Computed values

Within ωB97M-V/SMD//B3LYP-D4 with no outer waters, Au(NO3)(H2O)3²⁺ (aq) (square planar, singlet, ligand bound by 1 O; ligand, in any protonation state: nitrate) is found to have a HOMO energy level (E_HOMO) of -11.747 eV, a LUMO level (possibly a diffuse orbital) of -2.952 eV, a Gibbs energy of solvation in a continuum solvent of -1089.4 kJ mol⁻¹ and a μ (center-of-mass origin) of 14.99 D.